DFT results

sublimation 1/2 Dy2(C7H11O4)6(s) → DyC21H33O12(g) (C7H11O4 has SMILES CCOC(=O)C=C([O-])OCC), molecular crystal, space group P-1, 2 formula units per primitive cell | r2SCAN+rVV10//rev-vdW-DF2 (remark: the same calculation in rev-vdW-DF2 missed its lab check on differences between like compounds; a free molecule wasn't fully relaxed) | ΔE_sub (static, no vibrations) 222.2 kJ/mol | sublimation enthalpy at 298 K from the static energy with a −2RT correction 217.3 kJ/mol
solid Mn(C5H5)(C3F4)(CO)2 (C3F4 has SMILES FC(F)=C=C(F)F), molecular crystal, space group P-1, 2 formula units per primitive cell | PBE0-D4//rev-vdW-DF2 (remark: the same calculation in rev-vdW-DF2 missed its lab check on differences between like compounds) | ΔE_sub (static, no vibrations) 82.6 kJ/mol | subl. enthalpy (298 K) 77.2 kJ/mol | van der Waals (D4) contribution to the static-lattice sublimation energy 80.7 kJ/mol
the sublimation 1/2 Mg2(C10H18N2P)4(s) → MgC20H36N4P2(g) (C10H18N2P has SMILES CC(C)(C)c1n[n-]c(C(C)(C)C)p1), molecular crystal, space group P21/c, 2 formula units per primitive cell, an ordered model of a disordered crystal | r2SCAN+rVV10//rev-vdW-DF2 (remark: the same calculation in rev-vdW-DF2 missed its lab check on differences between like compounds) | ΔE_sub (static, no vibrations) 228.3 kJ/mol | sublimation enthalpy at 298 K from the static energy with a −2RT correction 223.3 kJ/mol
solid Y(C12H22NO2)3 (C12H22NO2 has SMILES CCC(C=C([O-])C(C)(C)C)=NCCOC), molecular crystal, space group P21/c, 4 formula units per primitive cell, hypothetical packing copied from the Er analogue | rev-vdW-DF2 (remark: this method missed its lab check on differences between like compounds; this functional's sublimation energies depend on the pseudopotentials) | ΔE_sub (static, no vibrations) 191.6 kJ/mol | sublimation enthalpy at 298 K from the static energy with a −2RT correction 186.7 kJ/mol | energy required to separate the crystal into isolated molecules frozen at their crystal geometry 205.3 kJ/mol | energy change on relaxing an isolated molecule from its crystal geometry -13.7 kJ/mol
sublimation 1/2 Ga2(tBu)4(CH5N2)2(s) → GaC9H23N2(g) (CH5N2 has SMILES C[N-]N), molecular crystal, space group P21/c, 2 formula units per primitive cell, hypothetical packing copied from the Al analogue, an ordered model of a disordered crystal | r2SCAN-D4//rev-vdW-DF2 (remark: the same calculation in rev-vdW-DF2 missed its lab check on differences between like compounds) | ΔE_sub (static, no vibrations) 147.2 kJ/mol | subl. enthalpy (298 K) 143.4 kJ/mol
solid Zn(C13H22N)(Et) (C13H22N has SMILES Cc1c(C)c(CCN(C)C)[c-](C)c1C), molecular crystal, space group P21/c, 8 formula units per primitive cell | r2SCAN-D4//rev-vdW-DF2 (remark: the same calculation in rev-vdW-DF2 missed its lab check on differences between like compounds; the molecule's bonding changes as it leaves the crystal) | ΔE_sub (static, no vibrations) 107.5 kJ/mol | sublimation enthalpy at 298 K from the static energy with a −2RT correction 102.5 kJ/mol | van der Waals (D4) contribution to the static-lattice sublimation energy 66.8 kJ/mol
sublimation Cu2(C6H6F9O3P)4(O2CCF3)2(s) → Cu2(C6H6F9O3P)4(O2CCF3)2(g) (C6H6F9O3P has SMILES FC(F)(F)COP(OCC(F)(F)F)OCC(F)(F)F), molecular crystal, space group P21/c, 2 formula units per primitive cell, an ordered model of a disordered crystal | PBE0-D4//rev-vdW-DF2 (remark: the same calculation in rev-vdW-DF2 missed its lab check on differences between like compounds) | ΔE_sub (static, no vibrations) 187.9 kJ/mol | subl. enthalpy (298 K) 182.1 kJ/mol | van der Waals (D4) contribution to the static-lattice sublimation energy 196.5 kJ/mol
solid V(C9H18N)4 (C9H18N has SMILES CC(C)(C)C(=[N-])C(C)(C)C), molecular crystal, space group Pnna, 4 formula units per primitive cell | rev-vdW-DF2 (remark: this method missed its lab check on differences between like compounds; this functional's sublimation energies depend on the pseudopotentials) | ΔE_sub (static, no vibrations) 174.5 kJ/mol | sublimation enthalpy at 298 K from the static energy with a −2RT correction 169.6 kJ/mol | energy required to separate the crystal into isolated molecules frozen at their crystal geometry 179.2 kJ/mol | energy change on relaxing an isolated molecule from its crystal geometry -4.6 kJ/mol
solid Hf(C11H23N2)(C5Me5)(Me)2 (C11H23N2 has SMILES CCN=C([N-]C(C)(C)C)C(C)(C)C), molecular crystal, space group P21/c, 4 formula units per primitive cell, hypothetical packing copied from the Zr analogue, an ordered model of a disordered crystal | r2SCAN+rVV10//rev-vdW-DF2 (remark: the same calculation in rev-vdW-DF2 missed its lab check on differences between like compounds) | ΔE_sub (static, no vibrations) 139.9 kJ/mol | sublimation enthalpy at 298 K from the static energy with a −2RT correction 134.9 kJ/mol
sublimation Hf2(C8H14NO2)2(OiPr)6(s) → Hf2(C8H14NO2)2(OiPr)6(g) (C8H14NO2 has SMILES COCCN=C(C)C=C(C)[O-]), molecular crystal, space group P-1, 1 formula unit per primitive cell, hypothetical packing copied from the Zr analogue | r2SCAN+rVV10//rev-vdW-DF2 (remark: the same calculation in rev-vdW-DF2 missed its lab check on differences between like compounds) | ΔE_sub (static, no vibrations) 206.1 kJ/mol | subl. enthalpy (298 K) 203.3 kJ/mol
solid Hf(C11H19O4)2(NMe2)2 (C11H19O4 has SMILES CC(C)(C)OC(=O)C=C([O-])OC(C)(C)C), molecular crystal, space group P-1, 4 formula units per primitive cell, hypothetical packing copied from the Ti analogue | r2SCAN+rVV10//rev-vdW-DF2 (remark: the same calculation in rev-vdW-DF2 missed its lab check on differences between like compounds) | ΔE_sub (static, no vibrations) 146.6 kJ/mol | sublimation enthalpy at 298 K from the static energy with a −2RT correction 141.6 kJ/mol
solid Co(C12H28NP2Se2)2 (C12H28NP2Se2 has SMILES CC(C)P(=[Se])(N=P([Se-])(C(C)C)C(C)C)C(C)C), molecular crystal, space group P-1, 2 formula units per primitive cell | PBE0-D4//rev-vdW-DF2 (remark: the same calculation in rev-vdW-DF2 missed its lab check on differences between like compounds) | ΔE_sub (static, no vibrations) 182.9 kJ/mol | sublimation enthalpy at 298 K from the static energy with a −2RT correction 178.0 kJ/mol | van der Waals (D4) contribution to the static-lattice sublimation energy 205.7 kJ/mol
solid Cd(C12H28NP2Te2)2 (C12H28NP2Te2 has SMILES CC(C)P(=[Te])(N=P([Te-])(C(C)C)C(C)C)C(C)C), molecular crystal, space group P-1, 4 formula units per primitive cell | rev-vdW-DF2 (remark: this method missed its lab check on differences between like compounds; this functional's sublimation energies depend on the pseudopotentials) | ΔE_sub (static, no vibrations) 218.0 kJ/mol | sublimation enthalpy at 298 K from the static energy with a −2RT correction 213.0 kJ/mol | energy required to separate the crystal into isolated molecules frozen at their crystal geometry 219.5 kJ/mol | energy change on relaxing an isolated molecule from its crystal geometry -1.5 kJ/mol
solid Zr(C5Me5)2H2, molecular crystal, space group P21212, 8 formula units per primitive cell | PBE0-D4//rev-vdW-DF2 (remark: the same calculation in rev-vdW-DF2 missed its lab check on differences between like compounds) | ΔE_sub (static, no vibrations) 100.5 kJ/mol | sublimation enthalpy at 298 K from the static energy with a −2RT correction 95.5 kJ/mol | van der Waals (D4) contribution to the static-lattice sublimation energy 114.1 kJ/mol
solid Al(C13H25N2)(Me)2 (C13H25N2 has SMILES CC(=CC(C)=NC(C)(C)C)[N-]C(C)(C)C), molecular crystal, space group Fdd2, 2 formula units per primitive cell | r2SCAN-D4//rev-vdW-DF2 (remark: the same calculation in rev-vdW-DF2 missed its lab check on differences between like compounds) | ΔE_sub (static, no vibrations) 103.8 kJ/mol | sublimation enthalpy at 298 K from the static energy with a −2RT correction 98.8 kJ/mol | van der Waals (D4) contribution to the static-lattice sublimation energy 68.2 kJ/mol
solid Fe(C5H7O3)3 (C5H7O3 has SMILES COC(=O)C=C(C)[O-]), molecular crystal, space group P-1, 2 formula units per primitive cell, hypothetical packing copied from the Al analogue | rev-vdW-DF2 (remark: this method missed its lab check on differences between like compounds; this functional's sublimation energies depend on the pseudopotentials) | ΔE_sub (static, no vibrations) 141.3 kJ/mol | subl. enthalpy (298 K) 136.7 kJ/mol | energy required to separate the crystal into isolated molecules frozen at their crystal geometry 148.5 kJ/mol | energy change on relaxing an isolated molecule from its crystal geometry -7.1 kJ/mol
volatilization of 2 formula units of crystalline ZnBr2 as one Zn2Br4 molecule, framework structure, space group I41/acd, 16 formula units per primitive cell | r2SCAN+rVV10//rev-vdW-DF2 (remark: the same calculation in rev-vdW-DF2 missed its lab check on differences between like compounds) | ΔE_sub (static, no vibrations) 204.0 kJ/mol | subl. enthalpy (298 K) 199.1 kJ/mol
solid La(C9H19N2)(C5Me5)2 (C9H19N2 has SMILES CCC(=NC(C)C)[N-]C(C)C), molecular crystal, space group P21/c, 4 formula units per primitive cell, hypothetical packing copied from the Y analogue | r2SCAN+rVV10//rev-vdW-DF2 (remark: the same calculation in rev-vdW-DF2 missed its lab check on differences between like compounds) | ΔE_sub (static, no vibrations) 155.8 kJ/mol | sublimation enthalpy at 298 K from the static energy with a −2RT correction 150.8 kJ/mol
solid Hf(C14H25N2)2(NMe2)2 (C14H25N2 has SMILES CC(=NC1CCCCC1)[N-]C1CCCCC1), molecular crystal, space group P21/c, 4 formula units per primitive cell, hypothetical packing copied from the Zr analogue | rev-vdW-DF2 (remark: this method missed its lab check on differences between like compounds; this functional's sublimation energies depend on the pseudopotentials) | ΔE_sub (static, no vibrations) 182.8 kJ/mol | sublimation enthalpy at 298 K from the static energy with a −2RT correction 177.9 kJ/mol | energy required to separate the crystal into isolated molecules frozen at their crystal geometry 192.1 kJ/mol | energy change on relaxing an isolated molecule from its crystal geometry -9.3 kJ/mol
solid Y(C12H19N2)3 (C12H19N2 has SMILES CC(C)N=C(C#CC1CC1)[N-]C(C)C), molecular crystal, space group P-1, 2 formula units per primitive cell, hypothetical packing copied from the Ho analogue, an ordered model of a disordered crystal | r2SCAN-D4//rev-vdW-DF2 (remark: the same calculation in rev-vdW-DF2 missed its lab check on differences between like compounds) | ΔE_sub (static, no vibrations) 176.4 kJ/mol | sublimation enthalpy at 298 K from the static energy with a −2RT correction 171.4 kJ/mol | van der Waals (D4) contribution to the static-lattice sublimation energy 127.4 kJ/mol
solid Al(hfac)(Me)2, molecular crystal, space group I41/a, 8 formula units per primitive cell, hypothetical packing copied from the In analogue, an ordered model of a disordered crystal | rev-vdW-DF2 (remark: this method missed its lab check on differences between like compounds; this functional's sublimation energies depend on the pseudopotentials) | ΔE_sub (static, no vibrations) 64.8 kJ/mol | sublimation enthalpy at 298 K from the static energy with a −2RT correction 59.8 kJ/mol | energy required to separate the crystal into isolated molecules frozen at their crystal geometry 68.3 kJ/mol | energy change on relaxing an isolated molecule from its crystal geometry -3.6 kJ/mol
solid Fe(C19H33)(C5H5) (C19H33 has SMILES CCCCCCCCCCCCCCc1ccc[cH-]1), molecular crystal, space group C2/c, 4 formula units per primitive cell | rev-vdW-DF2 (remark: this method missed its lab check on differences between like compounds; this functional's sublimation energies depend on the pseudopotentials) | ΔE_sub (static, no vibrations) 188.3 kJ/mol | sublimation enthalpy at 298 K from the static energy with a −2RT correction 183.3 kJ/mol | energy required to separate the crystal into isolated molecules frozen at their crystal geometry 190.5 kJ/mol | energy change on relaxing an isolated molecule from its crystal geometry -2.2 kJ/mol
solid Ti(C5H4tBu)2Cl2, molecular crystal, space group P212121, 4 formula units per primitive cell | rev-vdW-DF2 (remark: this method missed its lab check on differences between like compounds; this functional's sublimation energies depend on the pseudopotentials) | ΔE_sub (static, no vibrations) 145.6 kJ/mol | subl. enthalpy (298 K) 140.5 kJ/mol | energy required to separate the crystal into isolated molecules frozen at their crystal geometry 150.9 kJ/mol | energy change on relaxing an isolated molecule from its crystal geometry -5.3 kJ/mol
solid Co(C8H15N2O)2 (C8H15N2O has SMILES CC([O-])=C(C)N=NC(C)(C)C), molecular crystal, space group P21212, 6 formula units per primitive cell | PBE0-D4//rev-vdW-DF2 (remark: the same calculation in rev-vdW-DF2 missed its lab check on differences between like compounds) | ΔE_sub (static, no vibrations) 107.5 kJ/mol | sublimation enthalpy at 298 K from the static energy with a −2RT correction 102.5 kJ/mol | van der Waals (D4) contribution to the static-lattice sublimation energy 129.2 kJ/mol